Calculated properties

Crystal & Symmetry & System & Theory & N(E) within ~0.2 eV of EF [states/eV per atom] & Spin polarization near the Fermi level [%] & Largest single-site spin moment (m_max) [μ_B] \\
\hline
Sr2ZrFeO6 & Fm-3m & -0.8% uniaxial strain along [110] & PBEsol & 0.358 & -99.99 & 1.683 \\